corundum-type titanium(III) oxide (R-3c), +1.5% strain along the [0001] axis, no transverse cell relaxation
functional: LDA
theoretical VBM–CBM gap: 0.00 eV
experiment: unstrained Ti2O3 (corundum, R-3c): band gap = 0.2 eV (298 K)